compound  space group  theory  result
NaBa3Os2O9  P63/mmc  r2SCAN meta-GGA  C11 143 GPa; C12 69.5 GPa; C13 59.0 GPa; C33 172 GPa; C44 32.1 GPa
MgPd2Au5  Pbam  r2SCAN meta-GGA  average Mg Bader charge 1.65 e; average Pd Bader charge -0.13 e; average Au Bader charge -0.28 e
CrTi5(PO4)6  P1  r2SCAN+U shifted to the HSE06 gap  n(0) 2.12; clamped-ion dielectric permittivity ε(∞) 4.50; static electronic birefringence 0.877; birefringence (λ = 589 nm) 1.634; optical absorption edge at 1 μm⁻¹ (direct transitions only) 1.34 eV; calculated absorption onset energy minus bandgap 0.03 eV
SrMgAgZn  R3m  r2SCAN meta-GGA  small-sphere absorption in water over the 400–700 nm range 35 μm²/μm³; small-sphere absorption in water over the 700–1350 nm range 6.9 μm²/μm³
GdCu2Sn2  P4/nmm  r2SCAN meta-GGA  5s-projected electron count per Sn site in the occupied bands 1.4; EF-referenced center of mass of the occupied Sn 5s partial DOS -7.84 eV; 5p-projected electron count per Sn site in the occupied bands 3.1; EF-referenced center of mass of the occupied Sn 5p partial DOS -3.21 eV
CaPdO3  P21/m  r2SCAN+SOC  spin-splitting energy ΔE (VB) 0.00 meV; valence-band spin-splitting constant 0.00 eV Å; spin splitting of the conduction band 0.00 meV; conduction-band spin-splitting constant α 0.00 eV Å
Co2As2O5  P-1  r2SCAN+U  saturation magnetic polarisation Js 0.29 T
FeZn3  Pm-3m  r2SCAN meta-GGA  saturation magnetic polarisation Js 0.50 T; spin polarization ratio at the Fermi level -26 %
dizirconium carbide  P-3m1  r2SCAN meta-GGA  nearest-neighbour Zr–C distance 2.30 Å
IrSbSe  P21/c  HSE06 hybrid DFT  calculated electronic band gap 0.88 eV
AlV3O6  C2  r2SCAN+U  density-of-states mass of conduction electrons 6.1 m_e; effective density of states in the conduction band at 300 K 3.8e+20 cm⁻³; energy distance to the next-lowest conduction band with the same spin orientation 0.54 eV; separation between Ec↑ and Ec↓ 0.79 eV; valence-band density-of-states effective mass 14 m_e; effective density of states for holes at T = 300 K 1.3e+21 cm⁻³
CsNa2NpF6  R3  r2SCAN meta-GGA  density-of-states mass of conduction electrons 17 m_e; effective density of states in the conduction band at 300 K 1.8e+21 cm⁻³; energy distance to the next-lowest conduction band with the same spin orientation 0.16 eV; separation between Ec↑ and Ec↓ 0.18 eV; valence-band density-of-states effective mass 14 m_e; effective density of states for holes at T = 300 K 1.3e+21 cm⁻³
InSbF6  C2/m  r2SCAN meta-GGA  nearest-neighbour In–F distance 2.08 Å; nearest-neighbour Sb–F distance 2.19 Å
Zr3Co4Ge2Si2  Immm  r2SCAN meta-GGA  bulk modulus 162 GPa
C33H20  I-4  r2SCAN+SOC  spin-splitting energy ΔE (VB) 0.00 meV; spin splitting of the conduction band 0.00 meV
Y8C3NS4  R-3m  r2SCAN meta-GGA  small-sphere absorption in water over the 400–700 nm range 12 μm²/μm³; small-sphere absorption in water over the 700–1350 nm range 5.5 μm²/μm³
cubic Laves phase PuNi2  Fd-3m  r2SCAN meta-GGA  net spin moment 0.00 Bohr magnetons per atom
C11H16O6  P21  r2SCAN+rVV10 shifted to the HSE06 gap  optical absorption edge at 1 μm⁻¹ (direct transitions only) 6.15 eV; calculated absorption onset energy minus bandgap 0.33 eV; optical absorption edge at 10 μm⁻¹ (direct transitions only) 6.24 eV; α at 589 nm (direct transitions only) 0.00 per μm; ideal solar cell efficiency for a 0.5 μm thick absorber with direct absorption only 0.0 %
FePd4Zn  P4/mmm  r2SCAN meta-GGA  shear elastic modulus 52.6 GPa; Young's modulus (Y) 143 GPa; Poisson ratio 0.36; volumetric mass density 10.6 g cm⁻³; K 170 GPa; elastic anisotropy (universal index) 1.9
Hf2RhPd  C2/m  r2SCAN meta-GGA  N_5d(EF) of Hf in states/(eV·Hf atom) 0.82; N_4d(EF) of Rh in states/(eV·Rh atom) 0.29; N_4d(EF) of Pd in states/(eV·Pd atom) 0.13
La2CoTi3O10  I-4m2  r2SCAN+U  density-of-states mass of conduction electrons 1.3 m_e; effective density of states in the conduction band at 300 K 3.6e+19 cm⁻³; energy distance to the next-lowest conduction band with the same spin orientation 0.21 eV; hole effective mass 9.6 m_e; valence-band density-of-states effective mass 6.7 m_e; effective density of states for holes at T = 300 K 4.3e+20 cm⁻³
RbCa2Cl5  Immm  r2SCAN+rVV10 shifted to the HSE06 gap  n(0) 1.69; clamped-ion dielectric permittivity ε(∞) 2.87; refractive index at 589 nm 1.71; static electronic birefringence 0.017; birefringence (λ = 589 nm) 0.019; Abbe number 48
SrNi2In3  Cmcm  r2SCAN meta-GGA  ρλ along the worst axis 20.2 ×10⁻¹⁶ Ω m²
YRh2B  Cmcm  r2SCAN meta-GGA  nearest-neighbour Rh–B distance 2.07 Å; nearest-neighbour Y–Rh distance 2.87 Å
TiAgAu2  P4/mmm  r2SCAN meta-GGA  Bader volume averaged over Ti sites 10.4 Å^3; Bader volume averaged over Ag sites 16.5 Å^3; Bader volume averaged over Au sites 21.0 Å^3
SmTiGe  P4/nmm  r2SCAN meta-GGA  N_5d(EF) of Sm in states/(eV·Sm atom) 0.70; N_3d(EF) of Ti in states/(eV·Ti atom) 0.88; N_4s(EF) of Ge in states/(eV·Ge atom) 0.008; N_4p(EF) of Ge in states/(eV·Ge atom) 0.10
Ba2PdGa  R3m  r2SCAN+rVV10  electronic DOS at the Fermi energy 0.73 per eV per atom
Sr2Pd4AuAs3  P-4m2  r2SCAN meta-GGA  ρλ along the worst axis 31.2 ×10⁻¹⁶ Ω m²
Pd2Al3  I4/mmm  r2SCAN meta-GGA  volume per atom 14.5 A^3/atom
RhF5  C2/c  r2SCAN+rVV10  C44 11.4 GPa; C55 26.1 GPa; C66 12.9 GPa; C15 -7.7 GPa; C25 1.0 GPa; C35 -27.7 GPa
MgMnCu4Al2  I41/amd  r2SCAN meta-GGA  principal EFG component Vzz at the Al site -0.49 ×10²¹ V/m²; Al-site field-gradient asymmetry parameter 0.99; Al NQCC (absolute value) 1.75 MHz; highest ν_NQR(Al) 0.462 MHz
IrPdBi6  R-3  r2SCAN+rVV10  lightness (L*) 87; redness (a*) 0.00; CIE b* 4; metric chroma C*ab 4